Computed values

According to PBEsol, trigonal Co3Ti2Si4 (P-3m1, #164) has a DOS within ~0.2 eV of E_F of 0.701 states/eV per atom.
At the PBEsol level, Na4CaCS (P-6m2) (+1.5% shear strain between [11-20] and [0001]) (remark: doubtful) shows a DOS within ~0.2 eV of E_F of 0.127 states/eV per atom.
At the TPSS level, Ta2NbSi6 (C222) (+1.5% biaxial strain in the (001) plane) shows a DOS within ~0.2 eV of E_F of 0.345 states/eV per atom.
At the AM05 level, cubic Mo6GaAs (Pm-3, #200) shows a DOS within ~0.2 eV of E_F of 0.465 states/eV per atom.